hexagonal MoReO6 [P6/mmm, hexagonal], (10-10) in-plane biaxial strain of +2% by DFT-PBEsol => mean atomic volume 15.3 Å3/atom